First-principles data

CsCr3S3 (Fmmm) was studied in r²SCAN, from the optical spectrum, where its conduction-electron plasma energy equals 2.00 eV. Within r²SCAN, from the optical spectrum, Ti5SiSb2 (I4/mcm) is found to have a conduction-electron plasma energy of 2.50 eV. Within r²SCAN+rVV10, from the optical spectrum, KBa3Bi4O12 (#111) is found to have a conduction-electron plasma energy of 3.90 eV. CdIn (Pm-3m) (wavelength: 633, thickness: 10) was studied in PBEsol, from the optical spectrum, where its conduction-electron plasma energy equals 10.10 eV. AlHf4N5 (#156) was studied in r²SCAN, from the optical spectrum, where its conduction-electron plasma energy equals 4.56 eV. Within r²SCAN, from the optical spectrum, LaNiO3 (#167) is found to have a conduction-electron plasma energy of 3.04 eV. Within r²SCAN, from the optical spectrum, Ti4Ge2N7 (#160) is found to have a conduction-electron plasma energy of 2.06 eV. Within r²SCAN, from the optical spectrum, Be12AlB6 (#12) is found to have a conduction-electron plasma energy of 5.94 eV. Within r²SCAN, from the optical spectrum, MgCu4P2 (#136) (wavelength: 633, thickness: 10) is found to have a conduction-electron plasma energy of 3.16 eV. Hf3Sn5S12 (#166) was studied in r²SCAN+rVV10, from the optical spectrum, where its conduction-electron plasma energy equals 3.13 eV. Within r²SCAN+rVV10, from the optical spectrum, Sr7LaSi16 (#191) is found to have a conduction-electron plasma energy of 4.69 eV. SnBi8Se (#44) was studied in r²SCAN+rVV10, from the optical spectrum, where its conduction-electron plasma energy equals 1.60 eV. Within r²SCAN, from the optical spectrum, Li2InAl (R-3m) is found to have a conduction-electron plasma energy of 2.60 eV. Li3CuS8 (#14) (wavelength: 633, thickness: 10) was studied in r²SCAN, from the optical spectrum, where its conduction-electron plasma energy equals 2.58 eV. Within r²SCAN, from the optical spectrum, Au3Ga (#64) is found to have a conduction-electron plasma energy of 6.29 eV. K5TaO4 (#125) was studied in r²SCAN, from the optical spectrum, where its conduction-electron plasma energy equals 2.15 eV.